| compound | symmetry | method | result |
|---|---|---|---|
| MgBeSn$_2$P$_4$ | I$\bar{4}$, No. 82 | r²SCAN | conduction-band effective mass 0.31 m_e |
| DyOsB4 | Pbam | r²SCAN | real permittivity ε′ at 633 nm 9.5; ε$_2$ at 633 nm 12 |
| AgPdO(PO$_4$) | P$\bar{1}$, No. 2 | r²SCAN | single-crystal elastic constant C11 211 GPa; single-crystal elastic constant C12 101 GPa; single-crystal elastic constant C13 78.7 GPa; single-crystal elastic constant C22 125 GPa; single-crystal elastic constant C23 71.3 GPa; single-crystal elastic constant C33 157 GPa |
| FrBiCdCl$_6$ | P312, No. 149 | r²SCAN+rVV10 | Bi 6s PDOS per atom integrated over occupied states 2.0; VBM-referenced center of mass of the occupied Bi 6s partial DOS -8.60 eV; Bi 6p PDOS per atom integrated over occupied states 1.8; Cd 4d PDOS per atom integrated over occupied states 10; VBM-referenced center of mass of the occupied Cd 4d partial DOS -6.63 eV; Cl 3p PDOS per atom integrated over occupied states 5.6 |
| Mg$_2$TaNi$_3$Bi$_3$ | Cc, No. 9 | r²SCAN | Ta–Ni nearest-neighbor distance 2.49 Å; Ni–Bi nearest-neighbor distance 2.62 Å; Mg–Ni nearest-neighbor distance 2.69 Å |
| RhPd$_5$Zn$_6$ | Cmmm, No. 65 | r²SCAN | E$_{form}$ -0.59 eV/atom |
| TaWIr2 | Pmmm | r²SCAN | electronic density of states N(E$_F$) with SO coupling 0.62 per eV per atom; atomisation energy per atom including spin-orbit effects 7.44 eV/atom |
| C$_{13}$H$_{19}$NO$_4$ | P2$_1$, No. 4 | r²SCAN + spin-orbit coupling | valence-band spin splitting Δ$_v$ 0.00 meV; spin-splitting energy ΔE (CB) 0.00 meV |
| thiospinel CoRh2S4 | Fd-3m | r²SCAN | conduction-band effective mass 1.00 m_e |
| VRhIr6 | P4/mmm | r²SCAN | single-crystal elastic constant C11 565 GPa; single-crystal elastic constant C12 247 GPa; single-crystal elastic constant C13 237 GPa; single-crystal elastic constant C33 577 GPa; single-crystal elastic constant C44 256 GPa; single-crystal elastic constant C66 267 GPa |
| RbPHSe$_3$ | C2/m, No. 12 | r²SCAN+rVV10 | conduction-band effective mass 0.41 m_e |
| CsNaNiH6 | P312 | r²SCAN | energy offset between the first and second valence bands 0.00 eV |